ωB97M-V//ωB97X-D3(BJ) predicts that gaseous Pt(C2Me2)(CO)2 (name: (2-butyne)dicarbonylplatinum) has a carbon 2p content of the orbital vacated by vertical electron removal of 60 %, a platinum 5d content of the orbital vacated by vertical electron removal of 28 %, a hydrogen 1s content of the orbital vacated by vertical electron removal of 6 %, an oxygen 2p content of the orbital vacated by vertical electron removal of 4 % and a root-mean-square radius of the orbital emptied on vertical ionisation of 1.9 Å. ωB97M-V//ωB97X-D3(BJ) gives gaseous BCpMe2 (name: (cyclopentadienyl)dimethylborane) a carbon 2p content of the orbital vacated by vertical electron removal of 96 % and a root-mean-square radius of the orbital emptied on vertical ionisation of 1.7 Å.